Simulation summary

compound	symmetry	case	method	result
Hf$_2$WB$_6$	R-3m	-	r²SCAN	shear modulus 208 GPa; Young's modulus 501 GPa
Mg5In	Cmcm	-	r²SCAN, for the best-conducting or the mean polarisation	energy of the lowest plasmon for the best-conducting or the mean polarisation 11.25 eV
GeOF$_2$	C2/c	-	HSE06	net magnetic moment 0.00 μB/atom
In$_3$As$_2$P	P3m1	-	r²SCAN+rVV10	density 5.34 g/cm³; energy above competing phases 5 meV/atom; cohesive energy 3.29 eV/atom
K$_2$Mg$_2$Zn$_{15}$	R-3m	-	r²SCAN	formation energy -0.01 eV/atom
Pb$_3$Bi$_2$Te$_6$	Fddd	-	r²SCAN+rVV10	formation energy -0.33 eV/atom
In$_6$Ga$_2$SeS$_7$	R3m	-	r²SCAN+rVV10	bulk modulus 31 GPa
beryllium arsenide	I-42d	-	r²SCAN+rVV10	net magnetic moment 0.00 μB/atom
Sr2AuO3	C2/m	-	HSE06	calculated band gap 2.29 eV
bismuth triborate	Pna2$_1$	-	r²SCAN with the gap of HSE06, with independent particles	highest principal long-wave refractive index 2.02; energy of the single oscillator that stands for its dispersion 9.5 eV
MnPtO4	P21212	-	r²SCAN+U	bulk modulus 228 GPa
SrI$_2$·6H$_2$O	P321	-	r²SCAN+rVV10	calculated band gap 3.82 eV
Tm2Au2Sn	P42/mnm	-	r²SCAN	volume 22.3 Å³/atom
Sr5La2Bi2MgAlO9	Cmmm	-	r²SCAN	density 5.84 g/cm³; energy above competing phases 74 meV/atom; cohesive energy 5.41 eV/atom; states at Fermi level 0.13 per eV per atom
Bi$_2$Po$_5$	R-3m	-	r²SCAN+D4	spin polarisation of the current, negative for the minority spin 0.00 %; root-mean-square Fermi velocity 10.84 10⁵ m/s; plasma frequency along a 7.30 eV; plasma frequency along b 7.30 eV; plasma frequency along c 6.06 eV; lowest plasma frequency of any direction 6.06 eV
Sr$_2$AgInP$_2$H$_2$	Pmna	-	r²SCAN	formation energy -0.67 eV/atom
CuAuWTe4	I222	-	r²SCAN	shear modulus 13 GPa; Young's modulus 32 GPa
RbNaMgBr$_2$Cl$_2$	Pmc2$_1$	-	r²SCAN	Young's modulus 33 GPa
Lu3BiMo2O12	P-1	-	r²SCAN+U	bulk modulus 111 GPa
Ga$_{11}$SiO$_{18}$	Cm	-	r²SCAN	volume 10.6 Å³/atom
AgCu$_2$PSe$_4$	Pmn2$_1$	temperature: 300	Boltzmann equation in PET-MAD, on a structure that the potential relaxed and DFT didn't	share of the lattice thermal conductivity that is tunnelling between modes at 300 K by the Boltzmann equation in a learned potential 22.16 %; share of the heat-carrying phonons' scattering that is by four-phonon collisions at 300 K by the Boltzmann equation in a learned potential 21.2 %; free path beyond which half of the heat is carried at 300 K by the Boltzmann equation in a learned potential 19.6 nm; lattice thermal conductivity along a at 300 K by the Boltzmann equation in a learned potential 0.60 W/(m K); lattice thermal conductivity along b at 300 K by the Boltzmann equation in a learned potential 0.73 W/(m K); lattice thermal conductivity along c at 300 K by the Boltzmann equation in a learned potential 0.67 W/(m K)
Ag$_2$PdO$_3$	R3c	temperature: 900, bands: hse06, carriers: electrons, doping: 19	r²SCAN's bands fitted to HSE06's (with spin-orbit coupling)	band gap of the bands used, in HSE06 with spin-orbit coupling 1.49 eV
CrThAsO$_6$	P-31c	temperature: 300	Boltzmann equation in r²SCAN+U	mean width of the phonons, as a share of their frequency, at 300 K by the Boltzmann equation in r2SCAN+U 0.99 %; share of the lattice thermal conductivity that is tunnelling between modes at 300 K by the Boltzmann equation in r2SCAN+U 4.01 %
SrLa$_7$Ni$_4$Se$_8$S$_8$	Cm	-	r²SCAN	bulk modulus 75 GPa